{"formula": "Be2 Mg1 N2", "sg": "P-3m1, No. 164", "case": "uniaxial [0001] strain of +1%, laterally clamped", "xc": "PBEsol", "E(ε) − E(0) [meV atom⁻¹]": 0.799, "tension-positive uniaxial stress [GPa]": 4.025}